DFT results

- α-cristobalite SiO2(101) with 4.9 single silanols per nm², band of the twist of CH2 bonded to C and N (mixed with the rock of CH3 bonded to C; wag of CH2 bonded to C and N; 6 modes per cell) at the reacting site after the step O-H* + Hf(NEt2)4 → O-Hf(NEt2)3* + HNEt2, 1.6 nm² cell: rev-vdW-DF2 (remark: not checked against measurements; the product may have lower forms) integrated IR absorption intensity per cell, polarised along the surface normal 6.2 km/mol